Simulation summary

Within transition-state theory on optB88-vdW//r2SCAN+rVV10, the reaction Ru(EtCp)(NC4H4) → C11H12NRu* + H* (by C-H scission, on the surface's metal atoms; Ru(EtCp)(NC4H4) = (ethylcyclopentadienyl)(pyrrolyl)ruthenium) at a full inhibitor layer of butanethiol (bound by BuSH → C4H9S* + ½ H2; 5.6 per nm²) on pristine TiN(100) (1.78 nm² supercell, gas pressure 10 Pa) (remark: not checked against measurements; a structure isn't fully relaxed; from a constrained structure, not a true saddle; the inhibitors move aside, over an unknown barrier; the reference layer relaxed to a lower form; with estimated vibrations) is found to have a log10 of the reaction probability per surface collision at 250 °C of -59.9.